* F-43m CdS(110) on P42/mnm TiO2(110): r2SCAN+rVV10 work of separation 0.31 J/m², shortest distance across 2.45 Å, interface dipole 0.55 eV
* cubic lanthanum(100) with a cubic thorium monoselenide (100) overlayer: r2SCAN+rVV10 work of separation 1.23 J/m², shortest distance across 2.95 Å, contact potential -0.10 eV
* orthorhombic nickel monosilicide (111) with a hexagonal niobium nitride (10-10) overlayer: r2SCAN+rVV10 work of separation 2.44 J/m², shortest distance across 1.77 Å, contact potential 1.08 eV
* hexagonal yttrium diboride (10-11) with an orthorhombic titanium monosilicide (210) overlayer: r2SCAN+rVV10 work of separation 2.25 J/m², shortest distance across 2.06 Å, contact potential 1.18 eV